Computed values

Formula & System & Method & Remark & Result \\
\hline
a free-standing (001) film of 12 cation layers cut from polar orthorhombic (Pca21) ZrO2 & polar axis c, with 1 × (OH⁻ added on the positive face and H⁺ added on the negative face) per 27 Å² cell & r2SCAN+rVV10 & not checked against measurements & average metal–oxygen bond distance for O bonded to 2 cations at the negatively poled surface 2.01 Å; average net Bader charge of O with 2 cation neighbors at the P− surface -1.24 e; average metal–oxygen bond distance for O bonded to 3 cations at the negatively poled surface 2.18 Å; average net Bader charge of O with 3 cation neighbors at the P− surface -1.35 e; ⟨d(M–OH)⟩ for μ_2-OH on the P− face 2.19 Å; mean Bader charge of μ_2-OH on the face at the negative end of the polarization -0.68 e \\
isolated slab with 3 metal-atom layers built from bulk non-polar Pbcn Hf$_{0.5}$Zr$_{0.5}$O$_2$ in the (101) orientation & orientation given in the axes of a 4.9 × 5.7 × 5.2 Å cell, Hf planes alternating with Zr planes, both faces clean & r2SCAN+rVV10 & not checked against measurements; the film left that phase as it relaxed, and what it became depends on the search & average bond length d$_{avg}$ of O coordinated to 2 metal atoms at the surface with higher E$_{vac}$ 2.08 Å; average Bader charge of O bonded to 2 cations at the surface with the higher vacuum level -1.33 e; average bond length d$_{avg}$ of O coordinated to 3 metal atoms at the surface with higher E$_{vac}$ 2.13 Å; average Bader charge of O bonded to 3 cations at the surface with the higher vacuum level -1.32 e \\
freestanding (100)-oriented antipolar Pbca HfO$_2$ thin film with a thickness of 12 cation layers & indices defined for lattice constants 10.0, 5.2, 5.0 Å, nothing adsorbed & r2SCAN+rVV10 & not checked against measurements & ⟨M–O⟩ bond length of 2-coordinated surface O atoms 1.98 Å; average Bader charge of surface O_2c -1.23 e; ⟨M–O⟩ bond length of 4-coordinated surface O atoms 2.21 Å; average Bader charge of surface O_4c -1.36 e \\